[HSE06] LiBeAs in P4/nmm: theoretical band gap = 1.58 eV
[PBE] Gd5P3Se3 in Pmmm: ΔH_f = -1.73 eV/atom